{"formula": "glassy Si2N2O", "case": "one Ne atom, at one cell's bottleneck, in a ring of 7 Si, 6 N and 1 O atoms, centred 1.86 Å from the nearest atom of the undisturbed glass, closest contact Ne to O 2.14 Å", "xc": "rev-vdW-DF2 on r²SCAN+rVV10 geometries", "remark": "not checked against measurements; a learned potential made the glass", "barrier to permeation (highest point of the easiest path through the glass, relative to the free gas) [eV]": 1.92, "barrier to diffusion (highest point of the easiest path through the glass, relative to the lowest site) [eV]": 1.69}
{"formula": "a-SiOC (9 at.% C, H-free, Si42C10O64 supercell)", "case": "one triplet O2 molecule", "xc": "r²SCAN+rVV10", "remark": "not checked against measurements; the glass is a bond-switching model; the search can miss sites where the gas takes an electron or reacts; in some cells the barrier is only a lower bound for its path", "barrier to permeation (highest point of the easiest path through the glass, relative to the free gas, median over 5 cells) [eV]": 0.31, "barrier to permeation with zero-point energy (highest point of the easiest path through the glass, relative to the free gas, median over 5 cells) [eV]": 0.35, "barrier to diffusion (highest point of the easiest path through the glass, relative to the lowest site, median over 5 cells) [eV]": 0.63, "barrier to diffusion with zero-point energy (highest point of the easiest path through the glass, relative to the lowest site, median over 5 cells) [eV]": 0.66}